Simulation summary

| crystal | case | method | remark | result |
|---|---|---|---|---|
| α-quartz SiO2(0001) with 9.7 geminal silanols per nm² | etch step (*O)2SiF2 + CHF3(g) → (*O)SiF3 + *OCHF2 (CHF3 breaking the Si-O back bond), 1.44 nm² cell | HSE06-D3(BJ)//r²SCAN+rVV10 | not checked against measurements | initial-state adsorption energy Ead (negative for binding) -0.28 eV; E(product) − E(separated reactants) 1.70 eV; reaction energy ΔE at the best site identified (product minus isolated reactants) 1.06 eV |
| slab of Si(110) whose top-layer atoms are each capped with one F | etch step (*Si)(*SiF)SiF2 + HF(g) → (*SiF)SiF3 + *SiH (HF breaking the Si-Si back bond; once the site has reacted with 1 F2), 1.25 nm² cell | r²SCAN+rVV10 | not checked against measurements | initial-state adsorption energy Ead (negative for binding) -0.34 eV; E(product) − E(separated reactants) -2.00 eV |
| H-terminated Si₀.₅Ge₀.₅(100)-(2×1) with one H per dimer atom | etch step (*Ge)2(*GeH)Si(OH) + H2O(g) → (*Ge)(*GeH)Si(OH)2 + *GeH (H2O breaking the Si-Ge back bond), at the Si that starts bonded to O at 1.66, Ge at 2.39, Ge at 2.39 and Ge at 2.46 Å, whose 2.39 Å bond breaks, 1.22 nm² cell | rev-vdW-DF2//r²SCAN+rVV10 | not checked against measurements; one random arrangement of the alloy | initial-state adsorption energy Ead (negative for binding) -0.49 eV; E(product) − E(separated reactants) -0.29 eV; reaction energy ΔE at the best site identified (product minus isolated reactants) -0.34 eV |
| Ge(100)-(2×1) passivated with one Cl per dimer atom (two per dimer) | etch step (*Ge)2GeCl2 + HCl(g) → (*Ge)GeCl3 + *GeH (HCl breaking the Ge-Ge back bond; once the site has reacted with 1 HCl), 1.28 nm² cell | RPBE//r²SCAN+rVV10 | not checked against measurements; includes the strain of a crowded layer | binding energy of the reactant on the surface before reaction (negative if bound) 0.06 eV; E(product) − E(separated reactants) 0.53 eV |
| β-Si₃N₄(0001) bearing 6.0 NH₂ groups and 6.0 NH groups per nm² | reaction Mo(CO)6 → Mo(CO)5* + CO (neutral ligand's displacement), 1.50 nm² cell | ωB97M-V//r²SCAN+rVV10 | not checked against measurements | pre-reaction adsorption energy, negative when bound -0.44 eV; E(separated products) − E(separated reactants) 0.24 eV; reaction energy ΔE, separated reactants → separated products, at the most favorable site found 0.00 eV; reaction energy from separated reactants to adsorbed products, before desorption 0.12 eV; ΔE_des of the gaseous product 0.13 eV |
| amorphous HfO₂ film surface carrying 6.7 fluorine atoms per nm² | etch step HBr(g) → Br (on 1 Hf) + H (on 1 O) (HBr splitting its H-Br bond, starting over Hf and O), 1.19 nm² cell | r²SCAN+rVV10 | not checked against measurements; one patch of a glass that a learned potential made; the surface is metastable, as it has a lower form | binding energy of the reactant on the surface before reaction (negative if bound) -0.58 eV; E(product) − E(separated reactants) -1.15 eV |
| Si(001) 2×1 surface, H-terminated away from the reaction site, with one C atom immediately beneath the site | reaction Si2H6(g) → SiH3* + SiH3* (dissociative adsorption) at the two atoms of one dimer (bare Si and bare Si), 2.36 nm² cell | RPBE//r²SCAN+rVV10 | not checked against measurements | pre-reaction adsorption energy, negative when bound 0.15 eV; energy of the product relative to the separated reactants -1.78 eV |
| zinc-blende ZnS(110), with one H2S for each top Zn, a third of them split into SH and H | reaction S-H* + Hf(NMe2)4 → S-Hf(NMe2)3* + HNMe2 (first ligand exchange), 1.22 nm² cell | HSE06-D3(BJ)//r²SCAN+rVV10 | not checked against measurements; the reference surface relaxed to a lower form | pre-reaction adsorption energy, negative when bound -0.94 eV; E(separated products) − E(separated reactants) -1.52 eV; reaction energy ΔE, separated reactants → separated products, at the most favorable site found -1.63 eV; reaction energy from separated reactants to adsorbed products, before desorption -2.07 eV; ΔE_des of the gaseous product 0.55 eV |